First-principles data

intermetallic LaRuIn (P$\bar{6}$2m, no. 189) was studied in GGA-PBEsol, where its density of states within about 0.2 eV of the Fermi level equals 0.711 states/eV per atom. A (10$\bar{1}$0)-oriented surface of hcp Ba (3.8 Å film) was studied in GGA-PBEsol, where its density of states within about 0.2 eV of the Fermi level equals 3.060 states/eV per atom.